Computed values

r²SCAN+U gives Ag2Ni3(TeO6)(TeO3) (P1, triclinic) a net moment of 0.00 μB/atom.
DFT-r2SCAN gives W2CuGaAl4 (P-4m2, tetragonal) a volume of 14.4 Å³/atom.
r²SCAN+rVV10 gives Cs2CaP2O6 (R-3m, rhombohedral) a density of 4.34 g/cm³, an energy above competing phases of 0 meV/atom and a cohesive energy of 5.22 eV/atom.
DFT-r2SCAN gives ScMgIr2 (Fm-3m, cubic) a phonon-limited resistivity at 300 K along the best direction in r2SCAN of 3.55 μΩ cm, a ratio of the highest to the lowest resistivity by direction in r2SCAN of 1.00, a phonon-limited resistivity at 77 K by Ziman's formula in r2SCAN of 0.61 μΩ cm, a rise of the phonon-limited resistivity with temperature at 300 K in r2SCAN of 0.361 % per K, a Drude lifetime of the electrons at 300 K of 26.7 fs and a plasma energy in r2SCAN of 7.19 eV.
Boltzmann equation in PET-MAD, on a structure that the potential relaxed and DFT didn't gives BeAlBS4 (I-4, tetragonal) (temperature: 300, grain: 20) a mean lattice thermal conductivity in grains of 20 nm at 300 K by the Boltzmann equation in a learned potential of 7.05 W/(m K).
DFT-r2SCAN gives Hf5FeOs2O (P4/mmm, tetragonal) (remark: the magnetic order is undecided) a net moment of 0.04 μB/atom.
DFT-PBEsol predicts that Ba4Sn3SbO12(310) (Im-3m, cubic) has a surface energy of 1.02 J/m2.
r²SCAN+D4 gives mercuric sulfide(100) (Pnma, orthorhombic) an ionization energy of 5.53 eV. As measured, HgS (phase not stated) has an ionisation energy of 5.9 eV (photoelectric threshold).
r²SCAN+U gives zircon scandium orthovanadate a net moment of 0.00 μB/atom.
r²SCAN+rVV10 predicts that MgIn3SnP5 (Cm, monoclinic) has an energy of formation of -0.36 eV/atom.
PBEsol, with HSE06's band energies gives Li4In3AlSi4 (P-43m, cubic) (carriers: holes) a hole mobility from full matrix elements, along the best axis of 430 cm²/(V s), a weighted hole mobility, the mobility times the density-of-states mass to the power 3/2 of 910 cm²/(V s), a momentum relaxation time of holes of 71 fs, a size of the Seebeck coefficient with 10¹⁸ holes per cm³, by that model of 480 μV/K, an acoustic phonons' share of the holes' resistance, to the nearest 5% of 20 % and a holes' density-of-states mass on HSE06's bands of 1.65 mₑ.
DFT-HSE06 gives TbBiO3 (R-3, rhombohedral) (remark: 4f moments left out) a net moment of 0.00 μB/atom.